DFT-PBEsol run on rutile TiO2/HfO2 (110) superlattice, single-domain P-1 phase at 0 K, repeating sequence of 2 and 1 cation layers, strain clamped at the stress-free state, undistorted rutile axes with a ≤ b (remark: the same calculation in r2SCAN+rVV10 missed its lab check; the rutile cell can't hold a distortion that may lower it; undoped rutile TiO2 comes out much too soft) finished: lowest principal static k-value = 24.8, intermediate principal value of the static permittivity tensor = 65.6, max. principal static k-value = 130
DD-r²SCAN run on orthorhombic Si2N2O [No. 36], Zn incorporated on the Si sublattice (Zn_Si), total magnetic moment 2 μB for q = 0 and 1 μB for q = -1, metastable configuration at q = -1 finished: mass-weighted atomic displacement between the relaxed 0 and -1 charge states = 1.47 amu^½ Å, ΔR_max between charge states 0 and -1 = 0.13 Å
LAK on r²SCAN geometries run on amorphous ternary oxide containing gallium and zinc in a mole ratio of 5 to 1, O atom (bonded to 3 Ga; 3.23 Å from the defect) at interstitial H (charge -1; as H on metal; nearest metals Ga at 1.6 Å, Ga at 2.1 Å, Ga at 3.0 Å, Ga at 3.1 Å and Zn at 3.3 Å) (remark: such values missed their lab check; a learned potential made the glass; usually not the lowest form at this charge; includes a lasting rearrangement of the glass) finished: ¹⁷O quadrupolar coupling constant C_Q = 5.34 MHz
HSE06-D3(BJ)//r²SCAN+rVV10 run on α-AlF3(01-12), 5c site, reaction Al(CH3)* + F* + Al(CH3)3(g) → Al(CH3)2* + AlF(CH3)2(g) at a top Al atom (originally bonded to 5 F), simulation cell with a 1.92 nm² cross-section parallel to the surface (remark: not checked against measurements; a state may be metastable) finished: ligand-uptake reaction energy = 0.97 eV
r²SCAN+rVV10 + transition-state theory with a kT/h prefactor run on Si dangling bond bonded to two O atoms and one Si atom near the interface between SiO2 and Si(001) in model 2, 0.9 Å into the amorphous SiO2 from interface 1, total charge 0, reaction: Si• + HCl → Si-Cl + H (remark: one path at one site in one model; a route with other bond changes is lower; not checked against measurements) finished: log10 of the zero-point-energy-corrected forward reaction frequency in Hz (s⁻¹) at 125 °C = 7.3, log10 of the zero-point-energy-corrected forward reaction frequency in Hz (s⁻¹) at 400 °C = 9.8, log10 of the reverse-reaction rate per second with zero-point vibrational energy correction, 125 °C = 7.6, log10 of the reverse-reaction rate per second with zero-point vibrational energy correction, 400 °C = 10.0
PBE0-D3(BJ) run on the gas-phase reaction Se(SiMe3)Cl → SeCl + SiMe3 finished: r(Se-Si), leaving ligand, reactant geometry = 2.311 Å, cumulative Wiberg-Mayer bond order of the leaving ligand to the remaining fragment = 0.89, relaxed force constant of the bond that breaks = 173 N/m, net charge on the dissociating ligand in the undissociated reactant from Bader analysis = 0.69 e, electronic dissociation energy to unrelaxed fragments = 340 kJ/mol
DD-PBE0 run on H at an interstitial site in amorphous In-Ga oxide (In:Ga = 3:1 at. ratio), sample #6 (180 atoms), Fermi level at the CBM, relative to ½H2 (remark: a learned potential made the glass; not checked against measurements; includes a lasting rearrangement of the glass) finished: formation energy of the charge -1 defect at its most stable site as an OH group with two electrons trapped alongside = 0.04 eV
r²SCAN with a full core hole run on amorphous InGaZnO4, O atom (of a hydroxyl; neighbours Zn at 1.94 Å (which has 4 O), In at 2.15 Å (5 O), In at 2.30 Å (5 O); H at 1.016 Å; 1.02 Å from the defect) at interstitial H (charge +1; as a hydroxyl; nearest metals In at 2.5 Å, Ga at 2.5 Å, Zn at 2.5 Å, In at 2.5 Å and In at 3.0 Å) (remark: such values missed their lab check; a learned potential made the glass) finished: O K-edge onset energy relative to that of the same atom in the defect-free cell = 1.89 eV, O K-edge XANES centroid shift (same atom, with defect minus without) = 0.85 eV
DFT-HSE06 run on bixbyite Sc2O3, W incorporated on the Sc sublattice (W_Sc), site 8a, first coordination shell 6 × O, average site–O distance 2.12 Å finished: r_min(W–O), charge state q = 0 = 2.13 Å, W dopant offset from the lattice site at q = 0 = 0.00 Å, r_min(W–O), charge state q = -1 = 2.12 Å, W dopant offset from the lattice site at q = -1 = 0.23 Å
r²SCAN-D4//ωB97X-D3(BJ) run on gas-phase ion-pair formation e⁻ + Ni(vtms)(CO)2 → Ni(CO)2⁻ + SiMe3(vinyl)⁺ + e⁻, vtms: vinyltrimethylsilane (remark: not checked against measurements; the double hybrid and the other functionals disagree) finished: thermochemical threshold Eth(0 K) = 9.76 eV
HSE06-D3//r²SCAN+rVV10 run on acetylacetone (enol) adsorbed on fluorinated monoclinic HfO2(001), with 7.6 bridging F per nm², molecularly adsorbed at 0.95 per nm² (remark: not checked against measurements; one of several forms of this termination; the surface is metastable, as it has a lower form) finished: E_slab+ads − E_slab − E_ads,free = -1.51 eV
DD-r²SCAN run on monoclinic ZrO2 [No. 14], F–vacancy complex (F_O–Vac_O), ground-state structure at each charge state q (remark: its two charges lie on unlike sites or axes; not checked against measurements) finished: (+1/0) charge transition level above the VBM = 5.12 eV, pressure coefficient of the (+1/0) transition level relative to the valence band maximum = 10 meV/GPa, pressure coefficient of EC − ε(+1/0) = -8 meV/GPa
DFT-HSE06 run on β-ZrNiH [No. 63], r2SCAN-relaxed structure, a < c < b finished: ballistic-limit conductance per cross-sectional area, current crossing the (001) plane = 0.773 ×10¹⁵ S/m², ballistic-limit conductance per cross-sectional area, current crossing the (100) plane = 0.892 ×10¹⁵ S/m², ballistic-limit conductance per cross-sectional area, current crossing the (010) plane = 0.358 ×10¹⁵ S/m², ballistic-limit conductance per cross-sectional area, current crossing the (110) plane = 0.855 ×10¹⁵ S/m², ballistic-limit conductance per cross-sectional area, current crossing the (101) plane = 0.844 ×10¹⁵ S/m², ballistic-limit conductance per cross-sectional area, current crossing the (011) plane = 0.735 ×10¹⁵ S/m²
HSE06 on r²SCAN geometries run on non-crystalline In–Ga–Zn oxide with [In]:[Ga]:[Zn] = 1:1:4, Zn atom (bonded to 4 O; 3.69 Å from the defect) at interstitial H (charge -1; as a hydroxyl; nearest metals Zn at 2.4 Å, Zn at 2.4 Å, Ga at 3.1 Å, In at 3.4 Å and Ga at 3.4 Å) (remark: such values missed their lab check; a learned potential made the glass; metals trap two of the electrons, and in HSE06 such forms are almost never as stable as charge +1) finished: QCC C_Q for Zn-67 = -18.0 MHz
ωB97M-V/SMD//B3LYP-D4 with no outer waters run on aqueous equilibrium [Cu(SO4)(H2O)5] + SO4²⁻ ⇌ [Cu(SO4)2(H2O)4]²⁻ + H2O, ligand, in any protonation state: sulfate (remark: this method missed its lab check; the method's mean absolute error on like measurements is 8.1 log units) finished: decadic logarithm of the complexation constant at 25 °C = 8.2, standard reaction Gibbs energy at 25 °C = -47.0 kJ/mol
HSE06 on r²SCAN geometries run on non-crystalline In–Ga–Zn oxide with [In]:[Ga]:[Zn] = 5:1:3, H atom (of a hydroxyl; nearest O at 0.991 and 1.73 Å; its O has Zn at 2.04 Å (which has 4 O), Zn at 2.11 Å (4 O), In at 2.30 Å (5 O)) at an O vacancy holding two H (charge +2; as one H on metal and a hydroxyl; the missing O was bonded to 2 In and 1 Zn; nearest metals In at 2.0 Å, In at 2.1 Å, Zn at 2.3 Å, In at 3.2 Å and Zn at 3.3 Å) (remark: such values missed their lab check, which had only other elements; a learned potential made the glass) finished: ²H quadrupole coupling constant C_Q = 0.216 MHz, quadrupole asymmetry parameter η = 0.04
r²SCAN+rVV10 run on hydrogen-covered Si(001)-(2×1) surface, apart from the reaction site, with one antimony atom directly underneath that site, reaction Cl* + H* → HCl(g) (recombinative desorption) at neighbouring atoms of two dimers in one row (Si-Cl and Si-H), cell cross-section 2.36 nm² parallel to the surface (remark: its electronic state is in doubt) finished: difference in zero-point energy between the separated products and the reactant state (products minus reactant) = -0.07 eV
HSE06 on r²SCAN+rVV10 geometries run on ytterbium-doped AlN, hexagonal BN-like polymorph with planarity enforced, 16.7% cation-site doping, 0 GPa, Al40Yb8N48 quasirandom supercell, single configuration (remark: not checked against measurements; 4f levels left out) finished: valence-band-edge shift from the wurtzite phase, referenced to the anions = 1.31 eV, conduction band minimum relative to that of the wurtzite phase, anion-aligned = -0.02 eV
DFT-PBEsol run on the hcp Ru(0001) / Nb-terminated A15 Nb3Al(001) junction, listed from the bottom up, matched at 17:4 surface cells, strained by up to 1.6%, each crystal's close-packed rows turned from the last one's by 7° (remark: the same calculation in r2SCAN missed its lab check; an idealized interface) finished: work of adhesion between the lower Ru and the upper Nb3Al = 5.56 J m-2
r²SCAN+rVV10//rev-vdW-DF2 run on tetragonal MoB (remark: not checked against measurements) finished: harmonic formation free energy at 200 °C = -0.548 eV per atom, harmonic formation free energy at 300 °C = -0.549 eV per atom, harmonic formation free energy at 400 °C = -0.549 eV per atom
binary-encounter-Bethe (BEB) theory on Hartree-Fock orbitals with an ωB97M-V threshold run on gaseous VCl3(SMe), name: trichloro(methanethiolato)vanadium (remark: not checked against measurements; Hartree-Fock's electronic state may differ from DFT's) finished: total EI cross section (10 eV) = 0.118 Å², total EI cross section (12 eV) = 0.424 Å², total EI cross section (15 eV) = 2.30 Å², total EI cross section (20 eV) = 6.51 Å², total EI cross section (30 eV) = 12.2 Å², total EI cross section (50 eV) = 17.0 Å²
LDA + Kubo-Greenwood on PBEsol geometries run on orthorhombic titanium silicide TiSi2 [No. 70], P randomly substituted for Si, mean over directions with stationary atoms, defect-to-lattice-site ratio 11.9:100, or 18% of the silicon positions (remark: not checked against measurements; over 15% unsure, as the sampled cells differ; the extrapolation to zero broadening is over 20% unsure) finished: ρ_res = 17.2 μΩ·cm, residual electrical resistivity normalized by defect concentration = 1.4 μΩ cm per % of sites
RPBE run on HCl/Mo(110), clean surface, molecularly adsorbed at 0.89 per nm² (remark: the same calculation in r2SCAN+rVV10 missed its lab check; at best metastable, as a reacted form is lower in r2SCAN+rVV10) finished: E_slab+ads − E_slab − E_ads,free = -0.05 eV
ωB97X-D3(BJ) run on gaseous CH2Ph, name: benzyl radical finished: bond length between C and H = 1.094 Å, smallest carbon-carbon bond distance = 1.387 Å, maximum carbon-carbon bond distance = 1.426 Å
DFT-r2SCAN run on intact Al–O bond near the amorphous ZrO2/amorphous Al2O3 interface, 1.0 Å into the amorphous Al2O3 from interface 1, total charge 0, reaction: among the atoms of Al-O + HF, a step that breaks Zr-F, Zr-F, O-Al, O-H and Al-O and forms O-H, Al-F and Al-F (remark: one path at one site in one model; an end point may not be fully relaxed; not checked against measurements) finished: IS energy referenced to the separated reactants, neutral site and gas-phase HF = -0.32 eV, final-state energy relative to the isolated neutral site and gas-phase HF = -0.48 eV
r²SCAN+rVV10 run on otherwise H-covered Si(110), band of the rock of CH3 bonded to Si (mixed with the wag of SiH2 bonded to C and Si; the higher in wavenumber of 2 such; 2 modes per cell) at the reacting site before the step SiH2CH3* → SiH* + CH4(g) (at two bonded surface atoms (Si-SiH2CH3 and Si-H)), 1.3 nm² cell (remark: not checked against measurements; this method's intensities are noisy on Si and Ge, and weak ones by twofold or more) finished: IR band intensity per simulation cell (electric field along the surface normal) = 100 km/mol
LAK on r²SCAN geometries run on non-crystalline In–Ga–Zn oxide with [In]:[Ga]:[Zn] = 2:1:1, In atom (bonded to 6 O; 3.15 Å from the defect) at interstitial H (charge -1; as H on metal; nearest metals Zn at 1.7 Å, In at 2.0 Å, Ga at 2.7 Å, In at 3.2 Å and In at 3.3 Å) (remark: such values missed their lab check, which had only other elements; a learned potential made the glass; usually not the lowest form at this charge) finished: ¹¹⁵In quadrupolar coupling constant C_Q = 204 MHz
rev-vdW-DF2//r²SCAN+rVV10 run on β-ZrF4(100), reaction Zr(CO)* + 4 F* → Zr vacancy + ZrF4(CO)(g) at a top Zr atom (originally bonded to 6 F), 1.54 nm² cell (remark: not checked against measurements) finished: etch product desorption energy = 2.65 eV
DFT-r2SCAN run on amorphous In-Ga-Zn oxide (In:Ga:Zn = 1:3:2), O atom (neighbours Ga at 1.83 Å (which has 4 O), Zn at 1.97 Å (4 O), In at 2.16 Å (4 O); 4.45 Å from the defect) at an O vacancy holding one H (charge 0; as H on metal; the missing O was bonded to 1 In, 1 Ga and 2 Zn; nearest metals Ga at 1.6 Å, Zn at 1.9 Å, In at 2.6 Å, Zn at 2.6 Å and Zn at 3.6 Å) (remark: a learned potential made the glass; it may ionize in a larger cell; this form is never the stable one in HSE06) finished: spin-up minus spin-down s-electron count in the atomic PAW sphere = 0.009 electrons, p-projected spin density integrated over the atomic PAW sphere = 0.056 electrons
rev-vdW-DF2//r²SCAN+rVV10 run on TiN(100) from a bare start, with 1.4 N per nm² substituted, each by 3 F, removal of one surface atom as TiF(g), simulation cell with a 0.71 nm² cross-section parallel to the surface (remark: not checked against measurements; an upper bound) finished: lowest-energy removal cost among the sites examined, any ligands taken off the surface = 7.00 eV
DFT-HSE06 run on Y3Al5O12 garnet, C incorporated on the O sublattice (C_O) (remark: this charge state isn't settled) finished: r_min(C–Al), charge state q = -2 = 1.83 Å, C dopant offset from the lattice site at q = -2 = 0.10 Å
rev-vdW-DF2 run on the reaction CCHCO* → CHC* + CO* on Ir(111) finished: breaking C–C bond length in the transition state = 2.06 Å, ν_imag of the transition state (magnitude, slab frozen) = 592 1/cm, total net Bader charge of the adsorbed species in the TS geometry = -0.52 e, change in forward activation energy on including zero-point energy = -0.09 eV